Simulation summary

Task: estimate the PBEsol on rescaled r2SCAN geometries result for an additional He atom in a-Ti37Al27C36 (in one cell, at the most stable site, with nearby atoms Ti 1.99, C 2.57, C 2.63 Å away, without zero-point energy) (remark: not checked against measurements; a site's energy may be too low, if the glass itself settled; a cell of the glass isn't fully settled; a most stable site has a host atom moved to another place, and a lower one may have been missed; a learned potential made the glass).
Answer: solution energy at the most stable site (per atom, from He gas) 1.35 eV

Task: estimate the PBEsol on rescaled r2SCAN geometries result for an additional S atom in a-Ta4N5 (one cell, deepest site, neighbors: Ta (2.38 Å), Ta (2.46 Å), Ta (2.53 Å), Ta (2.90 Å), ZPE excluded) (remark: not checked against measurements; a most stable site has a host atom moved to another place, and a lower one may have been missed; a learned potential made the glass).
Answer: solution energy at the most stable site (per atom, from triplet S2 gas) -1.43 eV

Q: What does RPBE on rescaled r2SCAN geometries give for an additional N atom in a-Ta4N (one cell, ground-state site, nearest neighbors Ta at 2.14, 2.15, 2.18, 2.20, 2.27 and 2.30 Å, without ZPE correction) (remark: not checked against measurements; a learned potential made the glass)?
A: The solution energy at the most stable site (per atom, from N2 gas) is -2.11 eV.

Task: estimate the RPBE on rescaled r2SCAN geometries result for an extra C atom in amorphous W36Si14N50 (in one cell, at the most stable site, with nearby atoms Si 1.83, W 2.09, W 2.15, W 2.31 Å away, without zero-point energy) (remark: not checked against measurements; the glass itself settled at a site, which makes this unsure; a most stable site has a host atom moved to another place, and a lower one may have been missed; a learned potential made the glass).
Answer: solution energy at the most stable site (per atom, from diamond) 0.04 eV

Q: What does PBEsol on rescaled r2SCAN geometries give for an additional Cl atom in a-Ti42C17N41 (in one cell, at the most stable site, with nearby atoms Ti 2.38, Ti 2.42, N 2.64, Ti 2.98 Å away, without zero-point energy) (remark: not checked against measurements; a learned potential made the glass)?
A: The solution energy at the most stable site (per atom, from Cl2 gas) is -1.48 eV.

Task: estimate the RPBE on rescaled r2SCAN geometries result for an extra N atom in amorphous Ru80P20 (in one cell, at the most stable site, with nearby atoms Ru 1.94, Ru 1.95, Ru 1.97, Ru 2.05, Ru 2.17 Å away, without zero-point energy) (remark: not checked against measurements; a learned potential made the glass).
Answer: solution energy at the most stable site (per atom, from N2 gas) 0.99 eV

Q: What does RPBE on rescaled r2SCAN geometries give for an extra F atom in amorphous Hf41Si11N48 (in one cell, at the most stable site, with nearby atoms Hf 2.10, Hf 2.15, N 2.67 Å away, without zero-point energy) (remark: not checked against measurements; a learned potential made the glass)?
A: The solution energy at the most stable site (per atom, from F2 gas) is -5.16 eV.

Task: estimate the PBEsol on rescaled r2SCAN geometries result for an extra O atom in amorphous Ti42Si8N50 (in one cell, at the most stable site, with nearby atoms Si 1.67, Ti 2.08, Ti 2.23 Å away, without zero-point energy) (remark: not checked against measurements; the glass itself settled at a site, which makes this unsure; a most stable site has a host atom moved to another place, and a lower one may have been missed; a learned potential made the glass).
Answer: solution energy at the most stable site (per atom, from triplet O2 gas) -4.84 eV

Q: What does DFT (r2SCAN) give for an additional Br atom in a-W2N (in one cell, at the most stable site, with nearby atoms W 2.59, W 2.59, N 2.84, N 2.90, N 2.95, N 2.96, W 2.97 Å away, without zero-point energy) (remark: not checked against measurements; the glass itself settled at a site, which makes this unsure; a most stable site has a host atom moved to another place, and a lower one may have been missed; a learned potential made the glass)?
A: The solution energy at the most stable site (per atom, from Br2 gas) is 1.14 eV.

Task: estimate the PBEsol on rescaled r2SCAN geometries result for an extra N atom in amorphous Ru72B28 (in one cell, at the most stable site, with nearby atoms Ru 1.98, Ru 1.99, Ru 2.02, Ru 2.03, Ru 2.05 Å away, without zero-point energy) (remark: not checked against measurements; a most stable site has a host atom moved to another place, and a lower one may have been missed; a learned potential made the glass).
Answer: solution energy at the most stable site (per atom, from N2 gas) -0.02 eV